ScGa2AlN4 in Cmmm was studied in HSE, where its formation energy per atom equals -0.9 eV atom⁻¹.

the scandium indium aluminum nitride ScInAl$_2$N$_4$ in No. 115 (at 15 GPa) was studied in LDA, where its calculated smallest valence-to-conduction band gap at the same k-point equals 2.555 eV.

Within GGA-PBEsol, Li$_3$H$_3$As$_2$ in No. 6 is found to have a V/N of 15 Å³ per atom.

CuCN$_2$ in No. 14 was studied in rVV10, where its speed of sound (shear waves, polycrystal) equals 2.770 km s⁻¹ and its Debye temperature from elastic constants equals 421.4 K.

Within LDA, NbSi in Cmcm (on the lattice of ZrSi) is found to have a calculated band gap of 0.0 eV.

La$_2$W$_4$SiGe$_3$C$_2$ in No. 107 (+1.6% uniaxial strain along [110]) was studied in HSE, where its near-Fermi-level density of states (DOS, window half-width ≈ 0.4 eV) equals 0.299 states/eV per atom, its energy relative to the unstrained structure equals 5.191 meV per atom and its σ (uniaxial, tension positive) equals 6.109 GPa.

Within r2SCAN+D3(BJ), InGa$_2$Te$_2$Se in No. 8 (-3% biaxial strain in the (001) plane) is found to have a lattice parameter a of 16.93 Å, a unit-cell parameter b of 3.948 Å, a c-axis length of 11.64 Å, a density ρ of 5.388 g/cm3, a ⟨d$_{NN}$⟩ of 2.553 Å and a minimum first-shell distance around Se of 2.463 Å.

Within HSE, K$_2$OsO$_2$Br$_2$Cl$_2$ in No. 69 is found to have a highest phonon frequency at q = 0 for the cell used in the calculation of 1005 cm⁻¹.